Calculations on a freestanding (110)-oriented tetragonal ZrO₂ (P42/nmc) thin film with a thickness of 2 cation layers (indexed on a 3.6 × 3.6 × 5.2 Å cell, bare, held to its symmetry) with one-shot HSE06 on r2SCAN+rVV10 orbitals and geometries (remark: not checked against measurements; keeps its phase only while its symmetry is held) yield a surface energy σ (mean of both faces) of 2.62 J/m^2 and an energy with respect to the bulk monoclinic (P21/c) phase of 2258.1 meV per cation.
With one-shot HSE06 on r2SCAN+rVV10 orbitals and geometries, we obtain for a free-standing (110) film of 8 cation layers cut from monoclinic (P21/c) Hf0.5Zr0.5O2 (Hf and Zr in alternate planes, at -3% biaxial strain, bare) (remark: not checked against measurements) a surface energy σ (mean of both faces, relative to the equally strained crystal) of 1.59 J/m^2, a total energy minus that of the strain-free bulk P21/c structure of 524.2 meV per cation and an energy of the bulk counterpart under the same strain above the strain-free bulk P21/c phase of 79.0 meV per cation.
Calculations on a freestanding (100)-oriented tetragonal HfO₂ (P42/nmc) thin film with a thickness of 8 cation layers (indexed on a 3.6 × 3.6 × 5.2 Å cell, with 1 NH3 taken up on each face per 37 Å² cell) with r2SCAN on r2SCAN+rVV10 geometries (remark: not checked against measurements; it may have no barrier to the lower form; only metastable) yield a surface energy σ (mean of both faces, relative to the crystal and free NH3 at 0 K) of 1.03 J/m^2 and an excess energy over the bulk monoclinic (P21/c) polymorph and free NH₃ molecules at 0 K of 442.5 meV per cation.